{"formula": "rhombohedral BeCd3Te3S", "sg": "R3m, no. 160", "xc": "PET-OMAD-S (machine-learned potential)", "softest optical mode frequency at q = 0 (negative if unstable) [cm^-1]": 38.51}
{"formula": "Cd2Cu2PAs", "sg": "P-6m2", "xc": "HSE06", "calculated VBM–CBM gap [eV]": 0.00}